DFT results

HSE06 predicts that the K2PtH4 (100) surface in #136 (11.1 Å film) has a valence band maximum below the vacuum level of 5.47 eV.
HSE06 predicts that the Y2GeSb (001) surface in #63 (4.1 Å film) has an electron affinity (EA) of 3.01 eV.
r2SCAN+rVV10 gives a Zn-for-Al substitution in CrAlF6 in #163 (1 in 6) a M_tot per cell of 17 μ_B and a maximum spin magnetic moment on a single atom of 2.378 μ_B.
r2SCAN gives Bi substituting for Sn (4-fold site) in Ca2Rh4GaSn3 in C222 (1 in 9) a substitution energy of 0.76 eV.
HSE06 gives the (100) surface of KLiZnO2 in C2/m (9.3 Å film) an electron affinity (EA) of 0.97 eV.
HSE06 predicts that the Ga2AlAs3 (100) surface in #5 (12.0 Å film) has a surface formation energy of 0.76 J/m^2.
PET-OMat-S (machine-learned potential) gives the CoTi2Si2 (100) surface in #127 (11.8 Å film) a surface formation energy of 2.25 J/m^2.
PET-OMat-S (machine-learned potential) predicts that a neutral Fe vacancy (site 2 of 2) in Fe3RhSb8 in P2/m (24-atom cell, from the pure elements) has an energy of formation of 0.98 eV.
r2SCAN gives L12 Fe3Ga an elastic tensor component C44 of 129.0 GPa, a maximum spin magnetic moment on a single atom of 2.554 μ_B and a ν_VRH of 0.350. Experiment gives Fe3Ga (Fm-3m) an ordered moment of 2.18 μB (for Fe, 298 K, site D).
r2SCAN+D3(BJ)-ATM gives the neutral O self-interstitial in YSc2O4 in #63 (42-atom cell) a density of states within about 0.4 eV of the Fermi energy of 0.133 states/eV per atom.
HSE06 gives Ti2Nb2GaC3 in #194 a density of states within about 0.4 eV of the Fermi energy of 0.363 states/eV per atom, a G_Hill of 153.1 GPa, a Young's modulus (Voigt–Reuss–Hill average) of 369.7 GPa, an elastic tensor component C11 of 436.6 GPa, an elastic tensor component C12 of 100.3 GPa and an elastic tensor component C13 of 121.0 GPa.
N12 gives PdSn in #194 (remark: doubtful: it includes the strain energy of another functional's geometry) an enthalpy of formation of -0.53 eV atom⁻¹.